First-principles data

1. intermetallic NiAuSn₄ [P4/mmm, No. 123]: BEEF-vdW density of states within about 0.2 eV of the Fermi energy 0.429 states/eV per atom
2. intermetallic GdPd₂In [Fm-3m, No. 225]: HSE06 hybrid DFT density of states within about 0.2 eV of the Fermi energy 0.461 states/eV per atom, electron spin polarization in an energy window around E_F -5.07 %, largest single-site spin moment (m_max) 7.116 μ_B